PBEsol+U+SOC predicts that cubic HLuO [F-43m] has a directionally averaged hole effective mass (harmonic mean) of 1.642 m_0. rev-vdW-DF2 gives cubic Cl4Si [I-43m] (external pressure of 1.5 GPa) a directionally averaged hole effective mass (harmonic mean) of 1.532 m_0 and a median of the optical transition energies of 9.764 eV. r²SCAN+D3(BJ) gives orthorhombic CH3Cl3Sn [Pnma] (external pressure of 1 GPa) (remark: doubtful) a directionally averaged hole effective mass (harmonic mean) of 1.274 m_0. r2SCAN predicts that θ-Al2O3 [C2/m] (+3.38% shear strain between [100] and [010]) has a directionally averaged hole effective mass (harmonic mean) of 4.111 m_0, a strain energy per atom of 4.482 meV atom⁻¹ and a shear stress τ of 4.524 GPa. PBEsol+D3(BJ) predicts that rhombohedral CH6BF4N3 [R3m] (external pressure of 2 GPa) has a directionally averaged hole effective mass (harmonic mean) of 3.132 m_0. r²SCAN+D3(BJ) gives triclinic C8H12O4 [P-1] (external pressure of 6 GPa) a directionally averaged hole effective mass (harmonic mean) of 1.958 m_0. r²SCAN-L gives rhombohedral AsHSr [R3m] (+1.5% isotropic strain within the (0001) plane) a directionally averaged hole effective mass (harmonic mean) of 0.306 m_0, a median of the optical transition energies of 4.356 eV, a strain energy per atom of 2.004 meV atom⁻¹ and a ⟨σ_∥⟩ (tension positive) of 1.067 GPa. rVV10 gives triclinic C10H4Cl2N2S [P-1] (external pressure of 1.5 GPa) (remark: doubtful) a directionally averaged hole effective mass (harmonic mean) of 1.267 m_0.